Computed values

Within DFT-r2SCAN, an O atom (bonded to 2 In and 1 Zn; 3.36 Å from the defect) at an O vacancy (charge +2; the missing O was bonded to 2 In and 1 Ga; nearest metals Ga at 2.4 Å, In at 2.5 Å, In at 2.5 Å, Ga at 3.0 Å and Zn at 3.1 Å) in amorphous InGaZnO4 (a-InGaZnO4) (remark: such values missed their lab check; a learned potential made the glass) is found to have an oxygen-17 quadrupolar coupling C_Q of 6.03 MHz and an asymmetry parameter η of the electric field gradient tensor of 0.46. Within r²SCAN with semicore states, a Ga atom (bonded to 4 O at 1.80 to 1.90 Å) in amorphous multicomponent oxide with In, Ga and Zn cations in a mole ratio of 3:1:2 (sample 3, generated by quenching, no defect introduced) (remark: such values missed their lab check; a learned potential made the glass) is found to have a ⁷¹Ga quadrupole coupling C_Q (eQV_zz/h) of -17.8 MHz. An In atom (bonded to 5 O; to 6 O without the defect; 2.72 Å from the defect) at an O vacancy holding two H (charge +2; as one H on metal and a hydroxyl; the missing O was bonded to 3 In; nearest metals In at 1.8 Å, In at 2.5 Å, In at 2.7 Å, Zn at 3.3 Å and In at 3.5 Å) in amorphous multicomponent oxide with In, Ga and Zn cations in a mole ratio of 3:1:1 was studied in DFT-r2SCAN (remark: not checked against measurements; a learned potential made the glass; without the cell's charged background, about 0.2 eV higher per unit of positive charge; with the core hole its sign may differ), where its ΔE_B(In 1s, initial state) with respect to the pristine-film In average equals -0.10 eV and its defect-induced initial-state shift in the In 1s binding energy of the same atom equals -0.40 eV. the gas-phase ligand exchange Ti(N(CH3)2)2Cl2 + AlH3 → TiH(N(CH3)2)Cl2 + AlH2(N(CH3)2) was studied in collision-limit rate theory on CCSD(T)//ωB97X-D3(BJ) (remark: not checked against measurements; no saddle was found, and the real rate may be far lower; the pair may be trapped as a complex), where its log10 k_∞ at 100 °C (upper limit, k_∞ in cm³ molecule⁻¹ s⁻¹) equals -13.3, its log10 k_∞ at 200 °C (upper limit, k_∞ in cm³ molecule⁻¹ s⁻¹) equals -12.1, its log10 k_∞ at 300 °C (upper limit, k_∞ in cm³ molecule⁻¹ s⁻¹) equals -11.3 and its log10 k_∞ at 400 °C (upper limit, k_∞ in cm³ molecule⁻¹ s⁻¹) equals -10.7. Within HSE06 ΔSCF on r²SCAN+rVV10 geometries, a surface Al atom (bonded to 3 O, and to C of the adsorbate; 0.5 Å above the adsorbate-free surface's top heavy atom) beside reacted AlMe2(OiPr) (split into C4H10AlO (on Al and O) and CH3 (on Al)) on clean α-Al2O3(0001) (adsorbed at a surface density of 0.73 × 10¹⁴ per cm²) (remark: its lab check passed, but had no case like this; its calibration, in a metal, may not carry over; other products may be lower) is found to have an E_B(Al 2p3/2) (adsorbate-free surface E_vac = 0, calibrated to one experimental line) of 77.99 eV. Within PBEsol ΔSCF on r²SCAN+rVV10 geometries, an Al atom (in C5H13AlO; bonded to 2 C and O, and to O of the surface) of reacted AlMe2(OiPr) (inserted into a surface Si-O bond) on dehydrated a-SiO2 (strained, exposed Si sites, 1.4 free OH nm⁻²) (adsorbed at a surface density of 0.69 × 10¹⁴ per cm²) (remark: its lab check passed, but had no case like this; one small patch, and a learned potential made the glass; the surface is metastable, as it has a lower form; its calibration, in a metal, may not carry over; other products may be lower) is found to have an E_B(Al 2p3/2) (adsorbate-free surface E_vac = 0, calibrated to one experimental line) of 78.94 eV. Within r²SCAN-D4//ωB97X-D3(BJ), the gas-phase dissociative ionization e⁻ + TeMe(SH) → Te(SH)⁺ + CH3 + 2 e⁻ (remark: not checked against measurements; a ground state's spin is unsure) is found to have a minimum energy thermochemically required for the reaction at 0 K of 10.42 eV. the gas-phase reaction CF → C + F was studied in a collision-limit estimate on PBE0-D3(BJ) (remark: not checked against measurements), where its log₁₀ of the upper-bound high-pressure-limit rate coefficient in s⁻¹ at 200 °C equals -45.9, its log₁₀ of the upper-bound high-pressure-limit rate coefficient in s⁻¹ at 300 °C equals -35.2 and its log₁₀ of the upper-bound high-pressure-limit rate coefficient in s⁻¹ at 400 °C equals -27.6. Within CCSD(T)//PBE0-D3(BJ), the gas-phase reaction AlMe2(O2CH) → AlHMe2 + CO2 (remark: not checked against measurements) is found to have an enthalpy of activation, ΔH‡, at T = 298 K for one step of 190.8 kJ/mol. The reaction C2H3O2* + H2 → AcOH + H* at a full inhibitor layer of acetic acid (bound by AcOH + OH* → C2H3O2* + H2O; 3.9 per nm²) on amorphous Ta2O5 surface with an OH density of 4.7 nm⁻² (1.27 nm² surface unit cell, gas-phase pressure of 10 Pa) was studied in transition-state theory on HSE06-D3(BJ)//r²SCAN+rVV10 (remark: r2SCAN+rVV10 missed its lab check on layers' densities and losses; one patch of a glass that a learned potential made; the reference surface relaxed to a lower form; the slab has a lower form), where its Arrhenius parameter E_a for the rate constant from the adsorbed state at 250 °C equals 0.81 eV, its log10 of the first-order rate constant for reaction of the adsorbed species, in s⁻¹, at 250 °C equals 2.0, its log10 k_r (reverse reaction, k_r in s⁻¹) at 250 °C equals 13.0, its Arrhenius activation energy for desorption of the gaseous product at 250 °C equals 1.01 eV, its 250 °C desorption rate constant of the gaseous product, as log10(k/s⁻¹) equals 8.1 and its log10 of the reaction probability per impingement at T = 250 °C equals -15.5. Within DFT-HSE06, As on the O site (AsO) in baddeleyite-type hafnium(IV) oxide (3-fold Hf-coordinated O site, mean distance 2.08 Å, total magnetic moment 0 μB for q = +7 and 1 μB for q = +6) (remark: it has rearranged away from the named sites; one charge is never the lowest (negative U); an unsure charge correction; the carrier changes its orbital on the way; such barriers missed their lab check, and real ones can be far lower) is found to have an electron capture barrier from Marcus theory (initial charge state +7) of 0.19 eV. a missing zinc atom with 2 added H near the interface of amorphous HfO2 on amorphous InGaZn4O7 (in the amorphous InGaZn4O7, 2.2 Å away from interface 1) was studied in DFT-HSE06 (remark: one site in one model; the defect moves or rebonds away from this site; includes a wider rearrangement of the stack; the passivant doesn't stay bonded at the defect; not checked against measurements), where its BE (positive if bound) vs. 2 separate interstitial H 5.8 Å into a-InGaZn4O7, E_F set at the a-InGaZn4O7 VBM equals 1.33 eV and its binding energy relative to 2 separated H interstitials 5.8 Å deep in amorphous InGaZn4O7 (positive for binding), with the Fermi level at the a-InGaZn4O7 midgap equals 2.04 eV. Within DFT (LDA), monoclinic (P21/c) HfO2 with Si on 18.8% of the cation sites (stress-free, one quasi-random Hf26Si6O64 cell) (remark: not checked against measurements; the monoclinic phase is strongly distorted) is found to have a shortest axis of the pseudocubic unit cell of 4.978 Å, an intermediate pseudocubic lattice parameter of 4.991 Å and a longest pseudocubic lattice constant of 5.236 Å. Within ωB97M-V/SMD//B3LYP-D4, OH⁻-induced rupture of the Si–F bond of Si(OH)2F-F in aqueous media (3 additional explicit water molecules, 1 M etchant, associative mechanism) (remark: this method missed its lab check) is found to have a Gibbs free energy barrier at 25 °C (largest rise from the reactants or any preceding minimum) of 54.1 kJ/mol, a log10 of the reaction rate per bond in 1/s from the Eyring equation at 25 °C with 1 M etchant of 3.3 and a log_10 of the per-bond second-order Eyring rate constant (M⁻¹ s⁻¹) at 25 °C in the dilute limit of 9.6. Within DFT-PBEsol, Sr3Ti2O7 in the Ruddlesden-Popper structure (film orientation: (001), biaxial strain: -1%, space group: I4/mmm, axes: ideal Ruddlesden-Popper cell with a ≤ b) (remark: the same calculation in PBEsol on the r2SCAN+rVV10 structure missed its lab check) is found to have an optical relative permittivity parallel to a of 5.56, a bb component of the electronic dielectric tensor of 5.56 and an optical dielectric constant along the c axis of 5.24. Within ωB97M-V//ωB97X-D3(BJ), the gas-phase dissociative ionization e⁻ + Ge(OH)(dmamp) → Ge(dmamp)⁺ + OH + 2 e⁻ (dmamp: 1-dimethylamino-2-methyl-2-propoxo) (remark: not checked against measurements) is found to have a minimum energy thermochemically required for the reaction at 0 K of 9.58 eV. Within HSE06 ΔSCF on r²SCAN geometries, Nb on Sn's site in rutile SnO2 [P42/mnm] (charge +1, atom: O with 1 Nb at 1.99 Å and 2 Sn at 2.11 to 2.12 Å, 2.0 Å from the defect) (remark: such values missed their lab check) is found to have a binding-energy shift of the O 1s photoemission peak from its position in the defect-free material of 0.49 eV. Within rev-vdW-DF2, SiF3N(CH3)2 on the Si/Ti-terminated C54 TiSi2(131) surface (a < b < c setting) is found to have a shortest N–Ti bond length between adsorbate and surface of 2.38 Å, an internal C-N bond length of the adsorbate of 1.50 Å, an internal N-Si bond length of the adsorbate of 1.75 Å and a maximum Si-F bond length within the adsorbate of 1.59 Å. W diffusing interstitially in hexagonal Ti2AlN [P6_3/mmc, No. 194] was studied in HSE06 on r²SCAN geometries (remark: not checked against measurements; a lower, disordered structure isn't counted; a hybrid on so coarse a k-mesh is unreliable in a metal), where its activation energy for migration within the (001) plane equals 0.46 eV. Cleavage fracture along a (0001) sheet of H_i defects in hexagonal Co (cobalt metal) [P6_3/mmc, No. 194] (hydrogen sheet concentration 4.78/nm², equivalent to 1 in every 4 primitive planar cells, neutral supercell, split at an interlayer distance of 1.98 Å) was studied in DFT-PBEsol, where its rigid decohesion energy at an opening of 2.2 Å equals 4.403 J/m2 and its unrelaxed W_sep at large separation equals 4.681 J/m2. Within DFT (LDA), rutile TiO2 with 1 In for Ti and 1 interstitial Li in 8 formula units (lowest arrangement found, stress-free, space group P1, the ideal rutile cell's axes a ≤ b, single domain at 0 K and fixed strain) (remark: the same calculation in r2SCAN+rVV10 missed its lab check; functionals disagree on how polar it is; the cell is polar, so this may be a frozen ferroelectric's response; undoped rutile TiO2 comes out much too soft) is found to have a smallest principal component of the static permittivity tensor of 81.8, an intermediate principal static relative permittivity of 110 and a maximum static dielectric eigenvalue ε_max of 225. A Cl atom (in CH3AlCl; bonded to Al, and to Ru of the surface) of reacted AlMeCl2 (split into CH3AlCl (on Ru) and Cl (on Al and Ru)) on clean RuAl(110) slab (adsorbed at a surface density of 1.00 × 10¹⁴ per cm²) was studied in PBEsol ΔSCF on r²SCAN+rVV10 geometries (remark: its lab check passed, but had no case like this; other products may be lower), where its E_B(Cl 2p3/2) (E_F = 0, calibrated to one experimental line) equals 198.74 eV. the conversion of surface-bound SiHOC(CH3)(CHC(CH3)(O)) to surface-bound SiOC(CH3)(CHC(CH3)(O)) plus one H adatom on the silicon-terminated (011) face of PtSi (b the shortest axis, c the longest) was studied in harmonic transition-state theory on optB88-vdW//rev-vdW-DF2 (remark: the same calculation in rev-vdW-DF2 missed its lab check on barriers), where its decadic logarithm of the forward rate coefficient in s⁻¹ at 200 °C equals 7.9, its decadic logarithm of the forward rate coefficient in s⁻¹ at 300 °C equals 8.9, its decadic logarithm of the forward rate coefficient in s⁻¹ at 400 °C equals 9.6 and its log10 of the reverse rate constant in s⁻¹ at 300 °C, per site at unit coverages equals 7.5. An O atom (neighbours In at 2.06 Å (which has 5 O), In at 2.06 Å (5 O), In at 2.11 Å (5 O)) in amorphous multicomponent oxide with In, Ga and Zn cations in a mole ratio of 1:2:1 (non-defective cell, melt-quench realization 1, spectrum broadened by 1 eV, photon energies calibrated using the experimental ZnO peak) was studied in r²SCAN with a full core hole (remark: not checked against measurements; a learned potential made the glass), where its O K-edge XANES peak height (absolute cross section, peak 1 of 4) equals 1.27 Mb, its O K-edge XAS intensity at the top of peak 2 of 4 (as a cross section) equals 0.60 Mb, its maximum cross-section of the 3rd of 4 peaks in the O K-edge absorption spectrum equals 0.61 Mb and its photoabsorption cross-section σ at O K-edge peak 4 of 4 equals 0.58 Mb.